crystal	space group	method	formation energy from the elements [eV atom⁻¹]
Sr2BiTaO6	R-3	SevenNet-0 (machine-learned potential)	-2.58